Computed values

HSE06 with charged-cell correction gives aluminum-doped 4H-SiC with a doping concentration of 10^20 cm⁻³, grown at 2100 °C, an anion share of 1 and a hydrogen pressure of 10^−1 bar (remark: hydrogen from H2 or its compound with the anion, whichever gives it the lower chemical potential) an acceptor depth of 0.213 eV.

VASP (PBEsol with hybrid band edges) gives GeO2 with 45% SnO2, doped with 10^15.6 cm⁻³ Al, grown at 700 °C with anion share 0.9 and 10^0 bar of hydrogen, annealed at 350 °C (remark: hydrogen from H2 or its compound with the anion, whichever gives it the lower chemical potential) an acceptor depth of 0.632 eV.

HSE (33% exact exchange) with PBEsol spin-orbit shift predicts that ZnTe, doped with 10^19.95 cm⁻³ As, grown at 1000 °C with anion share 0.22 has an acceptor depth of 0.0481 eV.

HSE06 with PBEsol spin-orbit shift predicts that a crystal of MoTe2 with niobium doping of 10^20.7 per cm³, thermally annealed at 425 °C following 425 °C growth at anion share 0.3 under hydrogen at 10^0 bar has an acceptor depth of 0.108 eV.

Our DFT code (r2SCAN) gives zinc-doped CuGaSe2 with a dopant concentration of 10^16 cm⁻³, annealed at 400 °C after growth at 950 °C, an anion share of 1, a copper share of 1 and a hydrogen partial pressure of 10^−2 bar an acceptor depth of 0.0408 eV.

VASP (PBEsol with hybrid band edges) predicts that a crystal of ZnO with lithium doping of 10^15.6 per cm³, thermally annealed at 700 °C following 700 °C growth at anion share 0.85 under hydrogen at 10^0 bar (remark: hydrogen from H2 or its compound with the anion, whichever gives it the lower chemical potential) has an acceptor depth of 0.400 eV.

VASP (PBEsol with hybrid band edges) gives GeO2 doped to 10^16 cm⁻³ with gallium and grown at 900 °C in 10^0 bar of hydrogen with the anion chemical potential a fraction 1 of the way from the anion-poor to the anion-rich limit (remark: hydrogen from H2 or its compound with the anion, whichever gives it the lower chemical potential) an acceptor depth of 0.178 eV.

VASP (PBEsol) predicts that AlN with Mg impurities at 10^19 cm⁻³, grown at 1400 °C under conditions corresponding to 1 on a scale from anion-poor (0) to anion-rich (1) has an acceptor depth of 0.253 eV.

HSE with 33% exact exchange gives Ga2O3, doped with 10^15 cm⁻³ Mg, grown at 800 °C with anion share 1 an acceptor depth of 1.25 eV.

Our DFT code (r2SCAN) predicts that beryllium-doped GaAs containing 20 mol% GaP, with a dopant concentration of 10^17.23 cm⁻³, after growth in 10^−1 bar of hydrogen at 1000 °C and anion share 0.57 followed by annealing at 550 °C has an acceptor depth of 0.0240 eV and a dopant chemical potential relative to saturation of -1.51 eV.

VASP (PBEsol) gives a crystal of Cu2O with sodium doping of 10^18 per cm³, thermally annealed at 400 °C following 1100 °C growth at anion share 1 under hydrogen at 10^0 bar (remark: hydrogen from H2 or its compound with the anion, whichever gives it the lower chemical potential) an acceptor depth of 0.145 eV.

VASP (PBEsol) predicts that magnesium-doped CuScO2 with a dopant concentration of 10^17.45 cm⁻³, annealed at 550 °C after growth at 775 °C, an anion share of 0.95, a copper share of 0 and a hydrogen partial pressure of 10^−0.5 bar (remark: hydrogen from H2 or its compound with the anion, whichever gives it the lower chemical potential) has an acceptor depth of 0.256 eV.

Our DFT code (r2SCAN) gives CuInSe2 with 10^18 lithium dopant atoms per cubic centimetre, synthesized at 450 °C with the anion share set to 1 and the copper share to 0.75 an acceptor depth of 0.0386 eV.

HSE (33% exact exchange) with charged-cell correction gives a crystal of GaP with zinc doping of 10^19.45 per cm³, thermally annealed at 550 °C following 950 °C growth at anion share 0.5 under hydrogen at 10^0 bar an acceptor depth of 0.0474 eV.

VASP (PBEsol) gives Mg/In co-doped cubic GaN (10^16.2 cm⁻³ Mg, 10^19 cm⁻³ In) annealed at 1050 °C after growth at 1050 °C, anion share 1 and a hydrogen pressure of 10^0 bar (remark: hydrogen from H2 or its compound with the anion, whichever gives it the lower chemical potential) an acceptor depth of 0.127 eV.

HSE06 defect energies with charge correction predicts that 3C-SiC, doped with 10^19 cm⁻³ Ga, grown at 2200 °C with anion share 1 has an acceptor depth of 0.181 eV.